Computed values

1. amorphous indium gallium zinc oxide with an atomic ratio of In:Ga:Zn = 5:1:6, O atom (bonded to 1 In, 1 Ga and 1 Zn; 1.63 Å from the defect) at interstitial H (charge +1; as a hydroxyl; nearest metals Zn at 2.4 Å, Zn at 2.5 Å, In at 2.5 Å, Zn at 2.5 Å and Ga at 2.6 Å): DFT-r2SCAN (remark: not checked against measurements; a learned potential made the glass; without the cell's charged background, about 0.2 eV higher per unit of positive charge; with the core hole its sign may differ) initial-state chemical shift of the O 1s binding energy from its mean in the defect-free film 0.22 eV, initial-state contribution to the O 1s binding energy shift, referenced to the same atom with no defect present 0.34 eV
2. a-InGaZnO4, O atom (bonded to 1 In, 1 Ga and 1 Zn; 3.94 Å from the defect) at an O vacancy holding two H (charge 0; as two H on metals; the missing O was bonded to 2 In and 1 Ga; nearest metals In at 2.0 Å, Ga at 2.0 Å, In at 2.9 Å, Ga at 3.6 Å and Ga at 3.9 Å): DFT-r2SCAN (remark: not checked against measurements; a learned potential made the glass; includes a lasting rearrangement of the glass; with the core hole its sign may differ) initial-state chemical shift of the O 1s binding energy from its mean in the defect-free film -1.00 eV, initial-state contribution to the O 1s binding energy shift, referenced to the same atom with no defect present 0.03 eV
3. amorphous indium gallium zinc oxide with an atomic ratio of In:Ga:Zn = 1:3:6, O atom (neighbours Ga at 1.82 Å (which has 4 O), Ga at 1.83 Å (4 O), Zn at 2.17 Å (5 O); 2.45 Å from the defect) at interstitial H (charge -1; as H on metal; nearest metals Ga at 1.6 Å, Zn at 1.9 Å, Zn at 2.6 Å, Ga at 2.7 Å and Ga at 3.1 Å): DFT-r2SCAN (remark: not checked against measurements; a learned potential made the glass; usually not the lowest form at this charge; without the cell's charged background, about 0.2 eV higher per unit of positive charge; with the core hole its sign may differ) initial-state chemical shift of the O 1s binding energy from its mean in the defect-free film -0.45 eV, initial-state contribution to the O 1s binding energy shift, referenced to the same atom with no defect present -1.08 eV
4. amorphous oxide of Ga and Zn in the atomic ratio 1:1, O atom (bonded to 1 Ga and 3 Zn; 3.24 Å from the defect) at an O vacancy (charge 0; the missing O was bonded to 2 Ga and 1 Zn; nearest metals Ga at 1.4 Å, Zn at 1.8 Å, Ga at 2.1 Å, Ga at 3.3 Å and Zn at 3.3 Å): DFT-r2SCAN (remark: not checked against measurements; a learned potential made the glass; with the core hole its sign may differ) initial-state chemical shift of the O 1s binding energy from its mean in the defect-free film 0.10 eV, initial-state contribution to the O 1s binding energy shift, referenced to the same atom with no defect present -0.09 eV
5. a-In2O3, O atom (bonded to 4 In; 3.20 Å from the defect) at an O vacancy holding two H (charge +2; as one H on metal and a hydroxyl; the missing O was bonded to 4 In; nearest metals In at 2.0 Å, In at 2.1 Å, In at 2.7 Å, In at 2.8 Å and In at 3.8 Å): DFT-r2SCAN (remark: not checked against measurements; a learned potential made the glass; without the cell's charged background, about 0.2 eV higher per unit of positive charge; with the core hole its sign may differ) initial-state chemical shift of the O 1s binding energy from its mean in the defect-free film 0.92 eV, initial-state contribution to the O 1s binding energy shift, referenced to the same atom with no defect present 0.38 eV
6. amorphous indium gallium zinc oxide with an atomic ratio of In:Ga:Zn = 10:1:1, O atom (bonded to 4 In; 2.71 Å from the defect) at interstitial H (charge +1; as a hydroxyl; nearest metals Zn at 2.2 Å, In at 2.6 Å, In at 2.7 Å, In at 2.8 Å and In at 2.9 Å): DFT-r2SCAN (remark: not checked against measurements; a learned potential made the glass; without the cell's charged background, about 0.2 eV higher per unit of positive charge; with the core hole its sign may differ) initial-state chemical shift of the O 1s binding energy from its mean in the defect-free film 0.03 eV, initial-state contribution to the O 1s binding energy shift, referenced to the same atom with no defect present 0.05 eV
7. amorphous In-Zn oxide (In:Zn = 1:3), O atom (bonded to 1 In and 4 Zn; to 1 In and 3 Zn without the defect; 3.77 Å from the defect) at an O vacancy holding one H (charge +1; as H on metal; the missing O was bonded to 2 In and 2 Zn; nearest metals In at 2.1 Å, Zn at 2.2 Å, In at 2.5 Å, Zn at 2.7 Å and Zn at 2.7 Å): DFT-r2SCAN (remark: not checked against measurements; a learned potential made the glass; without the cell's charged background, about 0.2 eV higher per unit of positive charge; with the core hole its sign may differ) initial-state chemical shift of the O 1s binding energy from its mean in the defect-free film 0.33 eV, initial-state contribution to the O 1s binding energy shift, referenced to the same atom with no defect present 0.17 eV
8. amorphous indium gallium zinc oxide with an atomic ratio of In:Ga:Zn = 2:1:1, O atom (bonded to 2 In, 1 Ga and 1 Zn; 3.51 Å from the defect) at an O vacancy (charge 0; the missing O was bonded to 3 In and 1 Zn; nearest metals Zn at 1.7 Å, In at 2.1 Å, In at 2.1 Å, In at 2.6 Å and In at 3.5 Å): DFT-r2SCAN (remark: not checked against measurements; a learned potential made the glass; with the core hole its sign may differ) initial-state chemical shift of the O 1s binding energy from its mean in the defect-free film 0.56 eV, initial-state contribution to the O 1s binding energy shift, referenced to the same atom with no defect present -0.17 eV